DFT results

| Formula | Symmetry | System | Theory | Remark | Isotropic ¹⁷⁷Hf hyperfine coupling a [MHz] | Axial ¹⁷⁷Hf hyperfine coupling b (A∥ = a + 2b) [MHz] |
|---|---|---|---|---|---|---|
| monoclinic HfO2 | P21/c | substitutional Nb on the Hf site (Nb_Hf), charge -1, spin 1, about C1 symmetry, nucleus: Hf with 7 O at 2.06 to 2.25 Å, 3.38 Å from the atom with the most spin | PBEsol on HSE06 geometries | hardly checked against measurements for such a metal; the isotropic part lacks core polarization | 5.40 | 0.35 |